| Crystal | System | Functional | Remark | Bond dissociation energy at 0 K [eV] |
|---|---|---|---|---|
| dissociation of gaseous Co(CO)(NO)(N2) into Co(NO)(N2) and CO | - | ωB97M-V//ωB97X-D3(BJ) | not checked against measurements; spin-contaminated | 1.28 |
| gas-phase dissociation BCl3(py) → BCl3 + pyridine | py: pyridine | PBE0-D3(BJ)//ωB97X-D3(BJ) | not checked against measurements | 1.17 |
| gas-phase dissociation C6H5F → Ph + F | parent molecule: fluorobenzene | PBE0-D3(BJ)//ωB97X-D3(BJ) | not checked against measurements | 5.37 |
| gas-phase dissociation GeH2Me2 → GeH2Me + CH3 | - | B2GP-PLYP-D3(BJ)//ωB97X-D3(BJ) | not checked against measurements | 3.33 |
| gas-phase W(O)H2 fragmenting into W(O)H and atomic hydrogen | - | r2SCAN-D4//ωB97X-D3(BJ) | not checked against measurements | 3.28 |
| gas-phase dissociation NHSiMe3 → SiMe3 + NH | parent molecule: trimethylsilylaminyl radical | PBE0-D3(BJ)//ωB97X-D3(BJ) | not checked against measurements | 3.82 |
| the gas-phase dissociation Mo(NtBu)Br → Mo(NtBu) + Br | - | PBE0-D3(BJ)//ωB97X-D3(BJ) | not checked against measurements; a ground state's spin is unsure | 4.67 |
| gas-phase CH2FI fragmenting into CHFI and atomic hydrogen | - | ωB97M-V//ωB97X-D3(BJ) | not checked against measurements | 4.20 |
| gas-phase dissociation Ru(EtCp)Et(CO) → RuEt(CO) + EtCp | - | ωB97M-V//ωB97X-D3(BJ) | not checked against measurements | 4.11 |
| gas-phase dissociation SiH2(NMe2)2 → SiH2(NMe2) + NMe2 | - | ωB97M-V//ωB97X-D3(BJ) | not checked against measurements | 3.99 |
| the gas-phase dissociation WCl5(C2H4) → WCl5 + C2H4 | - | B2GP-PLYP-D3(BJ)//ωB97X-D3(BJ) | not checked against measurements | 0.40 |
| gas-phase dissociation iPrCpH → C7H9 (SMILES C[CH]C1=CC=CC1) + CH3 | parent molecule: 1-isopropylcyclopentadiene | ωB97M-V//ωB97X-D3(BJ) | not checked against measurements | 2.89 |
| the gas-phase dissociation Cd(OH) → Cd + OH | - | B2GP-PLYP-D3(BJ)//ωB97X-D3(BJ) | not checked against measurements | 1.32 |
| gas-phase dissociation ZrF4(NHMe2) → ZrF4 + HNMe2 | - | PBE0-D3(BJ)//ωB97X-D3(BJ) | not checked against measurements | 1.08 |
| the gas-phase dissociation GeH2(NH3) → GeH2 + NH3 | - | ωB97M-V//ωB97X-D3(BJ) | not checked against measurements | 0.88 |
| dissociation of gaseous Mg(SiH3)Cl into MgCl and SiH3 | - | ωB97M-V//ωB97X-D3(BJ) | not checked against measurements | 2.62 |
| dissociation of gaseous W(CF3)F5 into WF5 and CF3 | - | r2SCAN-D4//ωB97X-D3(BJ) | not checked against measurements | 1.97 |
| gas-phase dissociation LaCl3(OMe2) → LaCl2(OMe2) + Cl | - | r2SCAN-D4//ωB97X-D3(BJ) | not checked against measurements | 5.50 |
| the gas-phase dissociation SeHPh → SePh + H | - | ωB97M-V//ωB97X-D3(BJ) | not checked against measurements | 3.00 |
| gas-phase dissociation MeOCH2CH2OMe → CH3OCH2CH2 + OCH3 | parent molecule: 1,2-dimethoxyethane | CCSD(T)//ωB97X-D3(BJ) | not checked against measurements | 3.61 |
| gas-phase FeCl(CO)2 fragmenting into Fe(CO)2 and atomic chlorine | - | CCSD(T)//ωB97X-D3(BJ) | not checked against measurements; a ground state's spin is unsure; spin-contaminated | 3.99 |
| gas-phase InH2(AsH3) fragmenting into InH(AsH3) and atomic hydrogen | - | B2GP-PLYP-D3(BJ)//ωB97X-D3(BJ) | not checked against measurements | 1.41 |
| gas-phase RuOCl3 fragmenting into RuOCl2 and atomic chlorine | - | PBE0-D3(BJ)//ωB97X-D3(BJ) | not checked against measurements; a ground state's spin is unsure | 2.40 |
| gas-phase dissociation SnH3Me → SnH2Me + H | - | B2GP-PLYP-D3(BJ)//ωB97X-D3(BJ) | not checked against measurements | 3.16 |
| gas-phase CuClBr fragmenting into CuCl and atomic bromine | - | r2SCAN-D4//ωB97X-D3(BJ) | not checked against measurements; the double hybrid and the other functionals disagree | 2.79 |
| the gas-phase dissociation MoOCl(NEt2) → MoCl(NEt2) + O | - | B2GP-PLYP-D3(BJ)//ωB97X-D3(BJ) | not checked against measurements; a ground state's spin is unsure | 6.75 |
| gas-phase NSi2H6 fragmenting into SiH3NSiH2 and atomic hydrogen | parent molecule: disilylaminyl radical | B2GP-PLYP-D3(BJ)//ωB97X-D3(BJ) | not checked against measurements | 1.60 |
| gas-phase dissociation MoCl3(OtBu) → MoCl3 + OtBu | - | PBE0-D3(BJ)//ωB97X-D3(BJ) | not checked against measurements | 3.41 |
| gas-phase dissociation Ir(MeCp)(C2H4) → Ir(MeCp) + C2H4 | - | B2GP-PLYP-D3(BJ)//ωB97X-D3(BJ) | not checked against measurements | 3.25 |
| Ta(NH2) → Ta + NH2 (gas phase) | - | B2GP-PLYP-D3(BJ)//ωB97X-D3(BJ) | not checked against measurements; spin-contaminated; an atom's spin-orbit lowering may be too small | 3.90 |
| gas-phase AsOF3 fragmenting into AsOF2 and atomic fluorine | - | ωB97M-V//ωB97X-D3(BJ) | not checked against measurements; unsure, as CCSD(T) disagrees | 4.25 |
| the gas-phase dissociation Mg(tBu)Cl → Mg(tBu) + Cl | - | B2GP-PLYP-D3(BJ)//ωB97X-D3(BJ) | not checked against measurements | 4.73 |